Computed values

Task: estimate the r²SCAN+U result for InGaVF₆ (P312, No. 149) (calculated at 300 K).
Answer: phonon thermal conductivity along the a axis 1.3 W/(m·K), κph ∥ b 1.3 W/(m·K) and lattice thermal conductivity along the c axis 0.48 W/(m·K)

Task: estimate the DFT-r2SCAN result for DyPS₄ (I4₁/acd, No. 142) (calculated at 300 K).
Answer: lattice thermal conductivity 1.5 W/(m·K), kL (no isotope scattering) 1.5 W/(m·K), lattice thermal conductivity κL for 100 nm grains 1.0 W/(m·K), thermal diffusivity of the lattice 0.97 mm²/s, CV 1.56 MJ/(m³ K) and heat-capacity-weighted relative anharmonic linewidth (% of phonon frequency) 3.3

Q: What does DFT-r2SCAN give for PrEr3S6 (P21/m) (at 600 K)?
A: The lattice thermal conductivity is 1.8 W/(m·K), the kL (no isotope scattering) is 1.8 W/(m·K), the lattice thermal conductivity κL for 100 nm grains is 1.4 W/(m·K), the thermal diffusivity of the lattice is 1.1 mm²/s, the CV is 1.74 MJ/(m³ K) and the heat-capacity-weighted relative anharmonic linewidth (% of phonon frequency) is 3.6.

Q: What does DFT-r2SCAN give for NaLa₂OsO₆ (P2₁/c, No. 14) (calculated at 300 K)?
A: The lattice thermal conductivity is 3.2 W/(m·K), the kL (no isotope scattering) is 3.2 W/(m·K), the lattice thermal conductivity κL for 100 nm grains is 2.2 W/(m·K), the thermal diffusivity of the lattice is 1.3 mm²/s, the CV is 2.50 MJ/(m³ K) and the heat-capacity-weighted relative anharmonic linewidth (% of phonon frequency) is 2.8.

Task: estimate the r²SCAN+rVV10 result for NbSe₂Cl₂ (P1̄, No. 2) (calculated at 300 K).
Answer: phonon thermal conductivity along the a axis 5.0 W/(m·K), κph ∥ b 7.2 W/(m·K) and lattice thermal conductivity along the c axis 2.0 W/(m·K)

Q: What does DFT-r2SCAN give for YMgAlS₄ (Imma, No. 74) (calculated at 300 K)?
A: The phonon thermal conductivity along the a axis is 6.7 W/(m·K), the κph ∥ b is 7.1 W/(m·K) and the lattice thermal conductivity along the c axis is 6.0 W/(m·K).

Q: What does DFT-r2SCAN give for YCrS3 (Pnma) (at 300 K)?
A: The lattice thermal conductivity is 3.0 W/(m·K), the kL (no isotope scattering) is 3.0 W/(m·K), the lattice thermal conductivity κL for 100 nm grains is 2.3 W/(m·K), the thermal diffusivity of the lattice is 1.5 mm²/s, the CV is 1.96 MJ/(m³ K) and the heat-capacity-weighted relative anharmonic linewidth (% of phonon frequency) is 1.6.

Q: What does r²SCAN+U give for CoSbAsO₆ (P3̄1c, No. 163) (calculated at 300 K)?
A: The lattice thermal conductivity is 12 W/(m·K), the kL (no isotope scattering) is 12 W/(m·K), the lattice thermal conductivity κL for 100 nm grains is 7.2 W/(m·K), the thermal diffusivity of the lattice is 4.3 mm²/s, the CV is 2.73 MJ/(m³ K) and the heat-capacity-weighted relative anharmonic linewidth (% of phonon frequency) is 1.1.

Q: What does DFT-r2SCAN give for InF3 (R-3c) (at 300 K)?
A: The phonon thermal conductivity along the a axis is 4.1 W/(m·K), the κph ∥ b is 4.1 W/(m·K) and the lattice thermal conductivity along the c axis is 6.6 W/(m·K).

Q: What does DFT-r2SCAN give for BaY2Si2O7F2 (P-1) (at 600 K)?
A: The lattice thermal conductivity is 1.8 W/(m·K), the kL (no isotope scattering) is 1.8 W/(m·K), the lattice thermal conductivity κL for 100 nm grains is 1.6 W/(m·K), the thermal diffusivity of the lattice is 0.65 mm²/s, the CV is 2.80 MJ/(m³ K) and the heat-capacity-weighted relative anharmonic linewidth (% of phonon frequency) is 4.2.

Task: estimate the DFT-r2SCAN result for Sr₂ScAlS₅ (Cmc2₁, No. 36) (calculated at 300 K).
Answer: lattice thermal conductivity 2.5 W/(m·K), kL (no isotope scattering) 2.5 W/(m·K), lattice thermal conductivity κL for 100 nm grains 1.9 W/(m·K), thermal diffusivity of the lattice 1.5 mm²/s, CV 1.63 MJ/(m³ K) and heat-capacity-weighted relative anharmonic linewidth (% of phonon frequency) 1.7

Q: What does r²SCAN+U give for BaLa₄Cu₄FeO₁₃ (P4/m, No. 83) (calculated at 300 K) (remark: metallic, and in good metals electrons carry most of the heat; the lattice part leaves out scattering by electrons, so may be too high)?
A: The lattice thermal conductivity is 2.7 W/(m·K), the kL (no isotope scattering) is 2.7 W/(m·K), the lattice thermal conductivity κL for 100 nm grains is 2.2 W/(m·K), the thermal diffusivity of the lattice is 0.97 mm²/s, the CV is 2.77 MJ/(m³ K) and the heat-capacity-weighted relative anharmonic linewidth (% of phonon frequency) is 3.9.

Q: What does DFT-r2SCAN give for KBe₂(BO₃)F₂ (R32, No. 155) (calculated at 300 K)?
A: The lattice thermal conductivity is 3.2 W/(m·K), the kL (no isotope scattering) is 3.2 W/(m·K), the lattice thermal conductivity κL for 100 nm grains is 3.0 W/(m·K), the thermal diffusivity of the lattice is 1.5 mm²/s, the CV is 2.21 MJ/(m³ K) and the heat-capacity-weighted relative anharmonic linewidth (% of phonon frequency) is 5.1.
When KBe2(BO3)F2 (R32) is measured, the thermal conductivity is 2.5 W/(m K) (single crystal).

Q: What does r²SCAN+U give for Ag₂CuMnO₄ (P2/m, No. 10) (calculated at 300 K)?
A: The phonon thermal conductivity along the a axis is 6.6 W/(m·K), the κph ∥ b is 20 W/(m·K) and the lattice thermal conductivity along the c axis is 14 W/(m·K).

Task: estimate the DFT-r2SCAN result for SrMg₂O₃ (Immm, No. 71) (calculated at 600 K).
Answer: phonon thermal conductivity along the a axis 5.2 W/(m·K), κph ∥ b 6.7 W/(m·K) and lattice thermal conductivity along the c axis 4.7 W/(m·K)

Task: estimate the r²SCAN+rVV10 result for ScOBr (Pmmn) (at 300 K).
Answer: lattice thermal conductivity 6.1 W/(m·K), kL (no isotope scattering) 6.1 W/(m·K), lattice thermal conductivity κL for 100 nm grains 4.9 W/(m·K), thermal diffusivity of the lattice 3.5 mm²/s, CV 1.73 MJ/(m³ K) and heat-capacity-weighted relative anharmonic linewidth (% of phonon frequency) 2.7